Q: What does r2SCAN+rVV10//rev-vdW-DF2 give for SiHCl2 adsorbed on Ni-terminated δ-Ni2Si(100) (axes b < a < c) precovered with 22.9 Ni per nm² (slab cell with a surface area of 1.05 nm²) (remark: the same calculation in rev-vdW-DF2 missed its lab check on clean surfaces; may include the slab's own magnetism)?
A: The ΔE_form with HCl, SiH4 and H2 gases as the energy reference is -4.37 eV and the E_ads − E_ads(clean surface), positive if weaker is -0.61 eV.

Task: estimate the HISS result for interstitial Si near the interface of HfO2/SiO2 on Si(001) (2.2 Å into the amorphous SiO2 from interface 2, the first interface of SiO2 with HfO2, bonded to 4 O at charge +2, bonded to 2 O at charge 0, Fermi level at the VBM of Si, against Si) (remark: one site in one model; includes a wider rearrangement of the stack; the defect moves or rebonds away from this site; not converged with the cell's size; its depth differs with its charge; not checked against measurements).
Answer: ΔEf, charge state +2 0.30 eV

Task: estimate the HSE result for a near-interface oxygen vacancy in the Al2O3/In-terminated InP(001) stack (3.5 Å into the amorphous Al2O3 from interface 1, the upper cation-terminated (001) face of InP against Al2O3, at a site bonded to 3 Al, Fermi level at the VBM of InP, against O2 molecules) (remark: one site in one model; not checked against measurements).
Answer: ΔEf, charge state +1 5.88 eV and ΔEf, charge state 0 6.66 eV

Task: estimate the HSE result for substitutional C on the Si site near the Al2O3/4H-SiC(0001) interface (4.2 Å into the 4H-SiC from interface 1, the Si face, (0001), of 4H-SiC against Al2O3, at a site bonded to 4 C, Fermi level at the VBM of 4H-SiC, against graphite and Si) (remark: one site in one model; not checked against measurements).
Answer: ΔEf, charge state 0 3.81 eV

Task: estimate the RPBE//rev-vdW-DF2 result for adsorbed SiH2CH3 on CoSi(100) (mixed Co/Si termination, Co precoverage 20.5 nm⁻²) (slab cell with a surface area of 1.17 nm²) (remark: the same calculation in rev-vdW-DF2 missed its lab check on clean surfaces; an adsorbed state may be short-lived).
Answer: ΔE_form with CH4, SiH4 and H2 gases as the energy reference -1.09 eV and E_ads − E_ads(clean surface), positive if weaker -0.85 eV

Task: estimate the HISS result for V_O near the a-La2O3/a-HfO2 interface (site in the amorphous HfO2 film, 5.2 Å off interface 2, CN = 3 (Hf), electron chemical potential at the a-La2O3 VBM, with respect to O2 molecules) (remark: one site in one model; includes a wider rearrangement of the stack; not checked against measurements).
Answer: ΔEf, charge state +1 2.72 eV

Q: What does HISS give for O interstitial near the amorphous HfO2/amorphous InGaZn4O7 interface (2.4 Å inward from interface 1 in amorphous HfO2, bonded to 3 Hf + 1 O at q = +2 and to 4 Hf at q = -2, Fermi level at a-InGaZn4O7 VBM, chemical potentials from O2 molecules) (remark: one site in one model; its depth differs with its charge; not checked against measurements)?
A: The ΔEf, charge state +1 is -0.36 eV.

Q: What does r²SCAN give for a Ga vacancy near the interface of a HfO2 layer on a GaN(0001) substrate (0.9 Å into the GaN from interface 1, the Ga face, (0001), of GaN against HfO2, at a site bonded to 3 N + 1 O, Fermi level at the VBM of GaN, against α-Ga) (remark: one site in one model; the defect moves or rebonds away from this site; includes a wider rearrangement of the stack; not converged with the cell's size; not checked against measurements)?
A: The ΔEf, charge state +4 is 2.27 eV, the ΔEf, charge state +3 is 2.47 eV and the ΔEf, charge state +1 is 5.15 eV.

Q: What does r2SCAN+rVV10//rev-vdW-DF2 give for atomic H adsorbed on Al-terminated RuAl(100) precovered with 6.5 CH3 per nm² (1.07 nm² cell) (remark: the same calculation in rev-vdW-DF2 missed its lab check on clean surfaces)?
A: The formation energy E_f with respect to gaseous H2 is -0.52 eV and the E_ads − E_ads(clean surface), positive if weaker is -0.42 eV.

Q: What does r²SCAN give for a Ge vacancy near the interface of HfO2/SiO2 on Si0.75Ge0.25(001) strained to Si (7.3 Å into the Si0.75Ge0.25 from interface 4, the lower (001) face of Si0.75Ge0.25 against SiO2, at a site bonded to 1 Ge + 3 Si, Fermi level at the VBM of Si0.75Ge0.25, against Ge) (remark: one site in one model; the defect moves or rebonds away from this site; not converged with the cell's size; not checked against measurements)?
A: The ΔEf, charge state -1 is 3.36 eV and the ΔEf, charge state -2 is 3.74 eV.

Task: estimate the r²SCAN result for a Si vacancy near the interface of SiO2 on 4H-SiC(1-100) (2.8 Å into the 4H-SiC from interface 1, at a site bonded to 4 C, Fermi level at the VBM of 4H-SiC, against Si) (remark: one site in one model; the defect moves or rebonds away from this site; not checked against measurements).
Answer: ΔEf, charge state +2 4.98 eV, ΔEf, charge state +1 5.76 eV and ΔEf, charge state 0 7.43 eV

Task: estimate the RPBE//rev-vdW-DF2 result for CHC* on Al-terminated Ni2Al3(10-11) (remark: the same calculation in rev-vdW-DF2 missed its lab check).
Answer: ΔE_form (ref. CH4(g) and H2(g)) 3.24 eV

Q: What does optB88-vdW//rev-vdW-DF2 give for atomic Si adsorbed on Si-terminated IrSi(011) (axes b < a < c) precovered with 7.6 Si per nm² (slab cell with a surface area of 1.57 nm²) (remark: the same calculation in rev-vdW-DF2 missed its lab check on clean surfaces)?
A: The ΔE_form (ref. SiH4(g) and H2(g)) is -0.35 eV and the E_ads − E_ads(clean surface), positive if weaker is 0.24 eV.

Task: estimate the optB88-vdW//rev-vdW-DF2 result for Rh(100) with adsorbed CCHCHCHCO (remark: the same calculation in rev-vdW-DF2 missed its lab check).
Answer: ΔE_form with CH4, H2O and H2 gases as the energy reference 4.83 eV

Q: What does optB88-vdW//rev-vdW-DF2 give for O* on Mo(321) at an acac* precoverage of 1.8 nm⁻² (1.67 nm² cell, acac: acetylacetonate) (remark: the same calculation in rev-vdW-DF2 missed its lab check on clean surfaces; the layer has a lower arrangement that the search missed)?
A: The ΔE_form (ref. H2O(g) and H2(g)) is -2.00 eV.

Q: What does r²SCAN give for oxygen vacancy (V_O) in amorphous indium tin oxide with In:Sn = 9:1 (site-averaged, Fermi level at the conduction band minimum (n-type limit), ½O2 reference) (remark: a learned potential made the glass; not checked against measurements; some of its traps are shallow in r2SCAN, and may ionise in a larger cell; at some sites another trap is over 1 eV lower)?
A: The ΔEf (charge 0) is 3.82 eV.

Q: What does optB88-vdW//rev-vdW-DF2 give for OH on CH3C-precovered Ir(111) (5.8 CH3C/nm²) (slab cell with a surface area of 1.03 nm²) (remark: the same calculation in rev-vdW-DF2 missed its lab check on clean surfaces)?
A: The ΔE_form (ref. H2O(g) and H2(g)) is 0.17 eV and the E_ads − E_ads(clean surface), positive if weaker is -0.01 eV.

Task: estimate the rev-vdW-DF2 result for Ru(dmbd) adsorbed on Ru/Si-terminated CsCl-type RuSi(110) precovered with 14.4 Si per nm² (0.97 nm² cell, dmbd: 2,3-dimethylbutadiene) (remark: this method missed its lab check on clean surfaces).
Answer: E_f [reference phases: Ru(s), CH4(g), H2(g)] 3.80 eV and E_ads − E_ads(clean surface), positive if weaker -1.23 eV

Task: estimate the rev-vdW-DF2 result for H* on Al/Ni-terminated NiAl(110) with 3.2 PF3* per nm² (slab cell with a surface area of 0.94 nm²) (remark: this method missed its lab check on clean surfaces).
Answer: formation energy E_f with respect to gaseous H2 -0.31 eV and E_ads − E_ads(clean surface), positive if weaker -0.01 eV

Q: What does rev-vdW-DF2 give for the (CH3)3CN adsorbate on the aluminum-terminated (110) face of Al3Ta already covered by 17.2 additional aluminum atoms per square nanometer (slab cell with a surface area of 1.4 nm²) (remark: this method missed its lab check on clean surfaces)?
A: The ΔE_form with CH4, NH3 and H2 gases as the energy reference is 1.22 eV and the E_ads − E_ads(clean surface), positive if weaker is -0.32 eV.

Q: What does DD-PBE0 give for interstitial O in amorphous In-Ga oxide (In:Ga = 3:1) (at a site where it rests at charge 0 as a peroxide ion, with O bonded to Ga at 2.07 Å, In at 2.25 Å, In at 2.61 Å, and O bonded to In at 2.05 Å, In at 2.19 Å, Fermi level at the conduction band minimum, against ½O2) (remark: a learned potential made the glass; not checked against measurements, and a related check on crystals missed; one site in one model; includes a lasting rearrangement of the glass)?
A: The ΔEf (charge -2) is -0.77 eV.

Q: What does DD-PBE0 give for one added water molecule, intact or split into two hydroxyls, in amorphous Ga-Zn oxide (Ga:Zn = 1:1) (at a site beside a void where it rests at charge 0 as two hydroxyls, with O bonded to Zn at 2.01 Å, Zn at 2.04 Å, Zn at 2.07 Å, and O bonded to Zn at 1.95 Å, Zn at 1.97 Å, Zn at 2.15 Å, Fermi level at the conduction band minimum, against water vapour) (remark: a learned potential made the glass; not checked against measurements, and a related check on crystals missed; without dispersion; one site in one model; includes a lasting rearrangement of the glass)?
A: The ΔEf (charge 0) is -1.49 eV.

Task: estimate the r²SCAN result for an O vacancy near the interface of Al2SiO5 on GaN(0001) (0.8 Å into the amorphous Al2SiO5 from interface 1, the Ga face, (0001), of GaN against Al2SiO5, at a site bonded to 2 Al + 1 Ga, Fermi level at the VBM of GaN, against O2 molecules) (remark: one site in one model; a lower structure may be missing; not checked against measurements).
Answer: ΔEf, charge state +2 1.28 eV

Q: What does HISS give for a Ga vacancy near the interface of Al2O3 on In0.5Ga0.5As(110) (5.0 Å into the In0.5Ga0.5As from interface 1, the upper (110) face of In0.5Ga0.5As against Al2O3, at a site bonded to 4 As, Fermi level at the VBM of In0.5Ga0.5As, against α-Ga) (remark: one site in one model; the defect moves or rebonds away from this site; not converged with the cell's size; a hybrid's energy for a metal is a doubtful reference; not checked against measurements)?
A: The ΔEf, charge state 0 is 3.55 eV.